Simulation summary

- Zr2Sc2InGa [P-6m2]: PBEsol (remark: doubtful: it includes the strain energy of another functional's geometry) ΔE_mix vs. P-6m2 Sc4InGa and P-6m2 Zr4InGa 89.76 meV per atom